Simulation summary

PBE run on Mo6InAs in Pm-3 finished: lattice parameter a = 5.040 Å
SevenNet-l3i5 (machine-learned potential) run on RuIr (110) in P4/mmm, slab thickness = 7.7 Å finished: γ_surf = 2.71 J m⁻²